Simulation summary

amorphous phase of In-Ga-Zn-O with 2:3:1 cation stoichiometry, O atom (bonded to 2 In and 1 Ga at 1.77 to 2.09 Å), pristine, quenched model 2 | HSE06 on r²SCAN geometries (remark: such values missed their lab check; a learned potential made the glass) | ¹⁷O quadrupolar coupling constant C_Q: 4.42 MHz